Computed values

At the DFT-HSE06 level, a (11-20)-oriented surface of AlBNP in P3m1, No. 156 (7.9-Å-thick slab) shows an average distance from each atom to its closest neighbor of 1.704 Å, a film thickness measured between the outermost atomic centers of 6.808 Å and a shortest interatomic distance of 1.406 Å. According to DFT-HSE06, a (110)-oriented surface of AlAuS2 in P2/c, No. 13 (15.7-Å-thick slab) has an average distance from each atom to its closest neighbor of 2.327 Å, a film thickness measured between the outermost atomic centers of 15.79 Å and a shortest interatomic distance of 2.162 Å. According to DFT-r2SCAN, a (100)-oriented surface of ScYSb in P4/nmm, No. 129 (4.3-Å-thick slab) has an average distance from each atom to its closest neighbor of 3.038 Å, a film thickness measured between the outermost atomic centers of 2.239 Å and a shortest interatomic distance of 3.036 Å. According to DFT-r2SCAN, a (110)-oriented surface of CrMo2W in P4/mmm, No. 123 (6.5-Å-thick slab) has an average distance from each atom to its closest neighbor of 2.578 Å, a film thickness measured between the outermost atomic centers of 4.269 Å and a shortest interatomic distance of 2.491 Å. At the r²SCAN+D3(BJ) level, a two-dimensional structure of Mo4TaSe10 in P1, No. 1 (2L) shows an average distance from each atom to its closest neighbor of 2.528 Å, a distance between the outermost atomic planes of 9.702 Å and an average layer-to-layer distance of 6.380 Å. At the DFT-r2SCAN level, a (101)-oriented surface of ZnPtTi4 in P4/mmm, No. 123 (8.9-Å-thick slab) shows an average distance from each atom to its closest neighbor of 2.673 Å, a film thickness measured between the outermost atomic centers of 7.613 Å and a shortest interatomic distance of 2.571 Å. According to DFT-r2SCAN, the (010) surface of NbV2W3Mo6 in Cmmm (14.0 Å film) has an average distance from each atom to its closest neighbor of 2.614 Å, a film thickness measured between the outermost atomic centers of 12.53 Å and a shortest interatomic distance of 2.435 Å. At the DFT-r2SCAN level, the (311) surface of Pd2P in Fm-3m (8.5 Å film) shows an average distance from each atom to its closest neighbor of 2.368 Å, a film thickness measured between the outermost atomic centers of 7.341 Å and a shortest interatomic distance of 2.261 Å. According to DFT-PBEsol, a (010)-oriented surface of Sn2AgAs3 in Cc, No. 9 (12.8-Å-thick slab) has an average distance from each atom to its closest neighbor of 2.545 Å, a film thickness measured between the outermost atomic centers of 10.95 Å and a shortest interatomic distance of 2.511 Å. At the DFT-r2SCAN level, a (110)-oriented surface of CuAg4 in Pmmm, No. 47 (6.8-Å-thick slab) shows an average distance from each atom to its closest neighbor of 2.750 Å, a film thickness measured between the outermost atomic centers of 4.678 Å and a shortest interatomic distance of 2.613 Å. According to DFT-r2SCAN, the (100) surface of Pb4S3Se in Pmmn (6.3 Å film) has an average distance from each atom to its closest neighbor of 2.882 Å, a film thickness measured between the outermost atomic centers of 4.225 Å and a shortest interatomic distance of 2.816 Å. According to DFT-PBEsol, a (100)-oriented surface of TlRbCsSb in Imm2, No. 44 (6.9-Å-thick slab) has an average distance from each atom to its closest neighbor of 3.286 Å, a film thickness measured between the outermost atomic centers of 6.655 Å and a shortest interatomic distance of 2.736 Å.